Simulation summary

With r2SCAN, we obtain for indium(III) arsenate (space group I-4) an electron band mass of 0.52 m₀.

Calculations on BeK4P2 (space group R-3m) with r2SCAN yield an electron band mass of 0.34 m₀.